* the reaction Rh(EtCp)(chd)* + O* → Rh(cyclo[C(CHCH3)CHCHCHCH])(chd)* + OH* on Rh(100), chd: 1,3-cyclohexadiene: r2SCAN+rVV10//rev-vdW-DF2 (remark: this method puts whole depositions too far uphill; a bond is so stretched that an adsorbate may be little more than its pieces; an adsorbate's ring lies on the surface, and has nearly left its metal) reaction energy for separately adsorbed reactants and products -3.56 eV
* bond scission in a free NbCl5(OH2) molecule to form NbCl5 and H2O: CCSD(T)//ωB97X-D3(BJ) (remark: not checked against measurements) dissociation energy at 0 K 0.65 eV
* interstitial O in amorphous In-Ga oxide (In:Ga = 1:1), at a site where it rests at charge 0 as a peroxide ion, with O bonded to Ga at 1.89 Å, In at 2.21 Å, and O bonded to In at 2.15 Å, Ga at 2.27 Å, In at 2.37 Å, Fermi level at the conduction band minimum, against ½O2: HISS (remark: a learned potential made the glass; not checked against measurements, and a related check on crystals missed; a single hole may be bound too weakly; one site in one model) formation energy at charge -1 -0.23 eV
* sinoite (N2OSi2), point defect Ge(Si), total magnetic moment 1 μB for q = -1 and 0 μB for q = -2: HISS (remark: one charge is never the lowest (negative U); it has rearranged away from the named sites; the same atoms are lower as another defect; one vibration describes it poorly; such values missed their lab check) dimensionless Huang–Rhys coupling constant S for the defect relaxing in charge state -1 from its charge -2 geometry 66, effective mode energy in charge state -1, one-dimensional -1/-2 configuration coordinate 33 meV, dimensionless Huang–Rhys coupling constant S for the defect relaxing in charge state -2 from its charge -1 geometry 77, effective mode energy in charge state -2, one-dimensional -1/-2 configuration coordinate 26 meV, PL band width W(0 K) for hole capture by the -2 state 0.52 eV
* AlEt3 adsorbed on bare monoclinic HfO2(001), coverage 0.95 per nm², reacted: split into AlC4H10 (on Hf and O) and C2H5 (on Hf), 1 Al-C bond opened: ωB97M-V//r2SCAN+rVV10 (remark: not checked against measurements; counts from the monomer, though the vapour can be largely dimers; the surface is metastable, as it has a lower form; other products may be lower) energy of reactive adsorption from the gas phase, negative for exothermic adsorption -3.87 eV
* diamond-cubic Ge in Fd-3m, point defect Be(Ge), in the q = -2 charge state: PBEsol (partly with r2SCAN force constants) + T-matrix (remark: not checked against measurements; from a small supercell, whose images affect the defect strongly; the host's gap nearly or wholly closes in this functional) ν_res, lowest resonant scattering frequency of phonons, sharp or broad, from phase shifts 3.3 THz
* added Rh atom in a-TeO2, EF = (E_VBM + E_CBM)/2: r2SCAN+rVV10 on r2SCAN geometries (remark: not checked against measurements; a learned potential made the glass; no lower charge was tried) stable charge state q 1 e
* low-density non-crystalline InGaZnO4 (mass density 5.53 g/cm³), In atom (with a share of the trapped electrons; neighbours O at 2.08, 2.26, 2.28, 2.37 and 2.38 Å; nearest metal Ga at 2.72 Å; 1.91 Å from the defect) at an O vacancy (charge 0; the missing O was bonded to 2 In and 2 Ga; nearest metals Ga at 1.8 Å, In at 1.9 Å, Ga at 2.4 Å, In at 2.6 Å and Ga at 3.4 Å): HSE06 on r2SCAN geometries (remark: such values missed their lab check, which had only other elements; a learned potential made the glass; the sign means little, as η is near 1) nuclear quadrupole interaction constant C_Q(¹¹⁵In) 196 MHz, ηQ 0.91
* interstitial H near the interface of SiO2 on relaxed Si0.25Ge0.75(001), 1.5 Å inside a-SiO2 from interface 2, coordinated by 1 O (q = +1) or 1 Si (q = -1): HISS (remark: one site in one model; shallow levels aren't counted; the H stays a proton, with its electrons on the stack's own atoms; its depth differs with its charge) q(EF = E_VBM), Si0.25Ge0.75 1 e, favored charge state under n-type-limit conditions, EF = EC of Si0.25Ge0.75 -1 e
* ZrS2 in P-3m1, 1T polytype: r2SCAN+rVV10 q_Bader(S), 3-fold Zr-coordinated site -1.08 e, q_Bader(Zr), 6-fold S-coordinated site 2.17 e
* (2×2)-O_hcp/Ru(0001) at θ_O = 0.25, O atom (bonded to S) of intact adsorbed MeSO3H, at a coverage of 0.99/nm²: r2SCAN ΔSCF on r2SCAN+rVV10 geometries (remark: not checked against measurements; at best metastable, as a reacted form is lower) core-level O 1s binding-energy shift (relative to O bonded to S in gaseous MeSO3H, 1.43 Å from its heavy neighbour, after adding the adsorbate-free surface's work function) -1.27 eV, initial-state part of the O 1s shift (relative to O bonded to S in gaseous MeSO3H, 1.43 Å from its heavy neighbour, after adding the adsorbate-free surface's work function) 0.48 eV, final-state (screening) part of the O 1s shift (relative to O bonded to S in gaseous MeSO3H, 1.43 Å from its heavy neighbour, after adding the adsorbate-free surface's work function) -1.75 eV
* clean Nb(110), ordered monolayer of the amine C4H11N (R-NH2 → RNH2*, R = butyl), 5.21 × 10¹⁴ molecules/cm², 2 per cell: r2SCAN+rVV10 on rev-vdW-DF2 geometries (remark: not checked against measurements) reaction energy per molecule relative to the uncoated surface and gas-phase molecules (negative = favorable) -1.14 eV, work function of the surface without the monolayer 4.68 eV
* zircon (O4SiZr), point defect Co(i): HSE06 hybrid DFT (remark: a lower state may be missing; this method missed its lab check) maximum stable charge state, q_max 3 e
* α-Al2O3 in R-3c, point defect Ni(i), charge +1, spin 1/2, about Ci symmetry, nucleus: Al with 6 O at 1.83 to 2.03 Å, 2.81 Å from the atom with the most spin, mean of 2 alike: DD-PBE0 on HSE06 geometries ²⁷Al quadrupolar coupling constant 2.04 MHz, atomic spin population (Voronoi partitioning) -0.001 electrons
* orthorhombic Sb2Se3, point defect Rh(Sb), Wyckoff position 4c, coordinated by 5 Se at an average distance of 2.84 Å: DD-RSH-CAM (remark: less sure for a partly filled d or f shell) (0/−1) defect level above the top of the valence band 0.98 eV, (0/−1) defect level below the bottom of the conduction band 0.39 eV
* nickel adatom on silver (100): RPBE (remark: the same calculation in r2SCAN+rVV10 missed its lab check on metal adatoms) atomic adsorption energy with respect to the isolated atom (negative means binding) -2.430 eV
* RuSi in Pm-3m, vacancy-mediated migration of lithium, substitutional on the Si site, paired with a Si vacancy, chemical potentials limited by the elemental phases or spontaneous vacancy formation, competing compounds neglected: RPBE on r2SCAN geometries (remark: the same calculation in r2SCAN missed its lab check; may not be converged with the cell's size; diffusion in real samples may be far faster) activation energy for diffusion including vacancy formation in the ruthenium-rich limit 2.41 eV, activation energy for diffusion including vacancy formation in the silicon-rich limit 2.88 eV
* single Zr atom on freestanding 1H-WS2 monolayer with two adjacent S column vacancies (four S atoms missing): r2SCAN+rVV10 (remark: this method missed its lab check) energy at the top of the pass-through barrier, relative to the atom far from the sheet -3.04 eV, saddle-point energy for Zr permeation through the sheet, relative to bulk Zr 2.92 eV, transition-state energy for passing through the sheet, relative to an adatom on the pristine sheet -0.81 eV
* the aqueous cleavage of the Si-N bond of Si(SiH3)2(NH2)-NHSiH3 (a cluster model of silicon-rich nitride) by water, 3 further explicit waters, in pure water, associative path: LC-ωPBE-D3(BJ)/SMD//B3LYP-D4 (remark: this method missed its lab check; ωB97M-V's Si-N barriers are far below those from measured etch rates) ΔG‡ at 25 °C (maximum rise in G from the reactants or any prior minimum) 72.5 kJ/mol, log₁₀(k_TST/s⁻¹) per bond (pure H₂O, 25 °C) 0.1
* heavily C-doped GaAlAs2 (P-4m2) with 6.25% substitution on the Al sublattice (6.8×10²⁰ cm⁻³), ordered alloy, periodic dopants in charge state q = 0, undoped lattice parameters from r2SCAN, w/o SOC: r2SCAN meta-GGA (remark: not checked against measurements) calculated Δ(EC − EV) on doping for the host-like band edges -0.060 eV
* Ir in Fm-3m, (110) cleavage, interlayer spacing 1.36 Å at the cleavage plane: r2SCAN+rVV10 on r2SCAN geometries (remark: not checked against measurements; r2SCAN probably overstates the clean faces' magnetism) work of cleavage into two relaxed (1×1) surfaces 7.24 J m-2, unrelaxed cleavage energy (total for both faces) 7.69 J m-2, critical stress σc for rigid cleavage, estimated at the r²SCAN peak-stress opening 43.4 GPa
* zinc-blende GaP in F-43m, H(i)–Mg(Ga), charge -1, spin 1/2, about Cs symmetry, nucleus: Ga with 4 P at 2.32 to 2.37 Å, 7.76 Å from the atom with the most spin: PBEsol on HSE06 geometries (remark: this charge is never the stable one; the isotropic part lacks core polarization) isotropic hyperfine parameter a(⁶⁹Ga) 147 MHz, ⁶⁹Ga anisotropic hyperfine parameter b (A∥ = a + 2b) 3.55 MHz
* N adsorbed on clean Mo(211), coverage 16.5 nm⁻², reaction N(g) → N(surface), 0.97 nm^2 surface supercell: RPBE//r2SCAN+rVV10 (remark: r2SCAN+rVV10 missed its lab check; a rebuilt layer, which a real surface needn't reach; its electronic state is in doubt; r2SCAN+rVV10's magnetism here may be an artefact) mean differential reaction energy over the range from zero to this coverage -5.83 eV
* bare β-Si3N4(0001), surface N atom (bonded to H and 2 Si; 0.3 Å below the adsorbate-free surface's top heavy atom; one of 2 alike) beside reacted SiH3(NiPr2) (split into C6H14NSi (on N and Si), H (on Si) and 2 × H (on N)), coverage 0.67 per nm²: HSE06 ΔSCF on r2SCAN+rVV10 geometries (remark: its lab check passed, but had no case like this; the surface is metastable, as it has a lower form; other products may be lower) binding energy Eb of the nitrogen 1s level with respect to the vacuum level of the surface without adsorbates (calibrated to one measured line) 403.16 eV, binding energy offset of the nitrogen 1s photoemission peak from the substrate's own peak 0.50 eV